Calculated properties

At the DFT (PBEsol) level, ordered Ba0.5Sr0.5Au2(11-20) (P6/mmm) (9.5 Å film) shows a work function of 3.37 eV. At the DFT (LDA) level, Te2As2S (C2/m) shows a volume of 24.1 Å³ per atom. At the DFT (r2SCAN) level, a neutral Al-on-Mg antisite (site 2 of 7) in Mg14AlSn (Amm2) (32-atom cell) (remark: doubtful) shows a density of states within about 0.4 eV of the Fermi level of 0.378 states/eV per atom. According to DFT (PBEsol), a neutral H interstitial in Ti2RuRh (Fm-3m) (32-atom cell) has a density of states within about 0.4 eV of the Fermi level of 0.866 states/eV per atom. According to DFT (LDA), a neutral calcium monovacancy (VCa) (8-fold site) in Ca3MgAg2 (P4/mmm) (24-atom cell) has a density of states within about 0.4 eV of the Fermi level of 0.720 states/eV per atom. According to DFT (r2SCAN), the (001) facet of scheelite-type barium molybdate(VI) (9.5 Å film) has an electron affinity of 2.78 eV. According to optB88-vdW, Ba substituting for Sr (18-fold site) in Sr5InAl8 (R-3m) (1 in 20) has a density of states within about 0.4 eV of the Fermi level of 0.462 states/eV per atom. At the DFT (PBEsol) level, Y2FeGa6(111) (Fm-3m) (4.9 Å film) shows a density of states within about 0.2 eV of the Fermi level of 0.463 states/eV per atom and a largest spin moment on one atom of 1.994 μB. According to HSE12, La2Ni3Si2(001) (C2/m) (17.8 Å film) has a theoretical band gap of 0.00 eV. At the rev-vdW-DF2 level, a neutral Nb-on-As antisite in Nb5SiAs2 (C2/c) (32-atom cell) shows a density of states within about 0.4 eV of the Fermi level of 0.586 states/eV per atom. According to MACE-MPA-0+D3(BJ) (machine-learned potential), an oxygen substitutional on nitrogen (ON) (next to 4 Ge) in HfGe5N8 (R-3m) (1 in 16) has a substitution energy of -2.19 eV. According to hybrid DFT (HSE06), a boron substitutional on germanium (BGe) in germanium(IV) oxide (Ima2) (1 in 12) has a lattice constant a of 10.50 Å, a lattice constant b of 8.399 Å, a lattice constant c of 5.118 Å, a mean distance from the doped site to its 4 nearest neighbours of 1.462 Å and a change in volume per atom of -4.938 %. According to DFT (r2SCAN), Zr2TaFe(110) (P4mm) (6.6 Å film) has a density of states within about 0.2 eV of the Fermi level of 0.846 states/eV per atom, a spin polarisation near the Fermi level of -20.67 % and a largest spin moment on one atom of 2.120 μB. According to DFT (LDA), Y2SiI2 (R-3m) has a density of states within about 0.4 eV of the Fermi level of 0.258 states/eV per atom. According to DFT (r2SCAN), a mercury substitutional on indium (HgIn) (next to 4 As) in In2Al5P2As5 (Cm) (1 in 6) has a theoretical widest gap near the Fermi level of 1.192 eV and a theoretical gap between filled and empty levels of 0.000 eV. According to r2SCAN+D3(BJ), LaTe2S (Cmcm) has an energy of formation of -1.54 eV per atom.